First-principles data

Q: What does r2SCAN give for Si22.9B15.3O48.2N13.6 glass (remark: a learned potential made the glass)?
A: The static dielectric constant is 4.43.

Q: What does r2SCAN give for a-Y0.76Zr0.24O1.62 (remark: a learned potential made the glass)?
A: The static dielectric constant is 20.6.

Task: estimate the r2SCAN result for amorphous Ga25Ge14Se61 (remark: a learned potential made the glass).
Answer: static dielectric constant 12.2

Q: What does r2SCAN give for Ta22.5Ti5Nb1.8O70.7 glass (remark: a learned potential made the glass)?
A: The static dielectric constant is 18.7.

Q: What does r2SCAN give for silicon-antimony-tellurium-selenium glass (39 at.% Si, 19 at.% Sb, 11 at.% Te and 31 at.% Se) (remark: a learned potential made the glass)?
A: The static dielectric constant is 13.6.

Q: What does r2SCAN give for germanium-arsenic-selenium glass (25 at.% Ge, 44 at.% As and 31 at.% Se) (remark: a learned potential made the glass)?
A: The static dielectric constant is 13.7.

Task: estimate the r2SCAN result for Si24.1Zn6.6Al5.8O63.5 glass (remark: a learned potential made the glass).
Answer: static dielectric constant 5.54

Task: estimate the r2SCAN result for ITZO glass (Zn:In:Sn = 80:10:10) (remark: a learned potential made the glass).
Answer: static dielectric constant 12.6

Task: estimate the r2SCAN result for amorphous Ta61Sr39 oxide (remark: a learned potential made the glass).
Answer: static dielectric constant 14.2

Task: estimate the r2SCAN result for germanium-arsenic-selenium-sulfur glass (20 at.% Ge, 21 at.% As, 39 at.% Se and 20 at.% S) (remark: a learned potential made the glass).
Answer: static dielectric constant 8.88

Task: estimate the r2SCAN result for In16.5Zn9.8Sn7.9Zr5.1O60.6 glass (remark: a learned potential made the glass).
Answer: static dielectric constant 16.3

Q: What does r2SCAN give for Zn16.5In14Sn10.7O58.8 glass (remark: a learned potential made the glass)?
A: The static dielectric constant is 15.3.

Task: estimate the r2SCAN result for SiN:H glass (61 at.% Si, 6 at.% N and 33 at.% H, mass density 1.900 g cm⁻³) (remark: a learned potential made the glass).
Answer: static dielectric constant 9.52

Q: What does r2SCAN give for Si22.1Y13.5O64.4 glass (remark: a learned potential made the glass)?
A: The static dielectric constant is 8.67.

Task: estimate the r2SCAN result for Nb15.5Ge7.3La5.1Ti3.8O68.4 glass (remark: a learned potential made the glass).
Answer: static dielectric constant 18.9

Task: estimate the r2SCAN result for IGTO glass (Sn:In:Ga = 80:13:7) (remark: a learned potential made the glass).
Answer: static dielectric constant 15.8